Computed values

tetragonal Hf2SnSiO8 (I-4m2, #119) by LDA (remark: without LO-TO splitting) -> highest-frequency Γ mode without LO–TO splitting 963 cm⁻¹